| crystal | symmetry | theory | surface energy [J/m²] | work function [eV] |
|---|---|---|---|---|
| orthorhombic Mn2Ni | Immm | r2SCAN+rVV10, for its lowest face | 1.75 | 3.62 |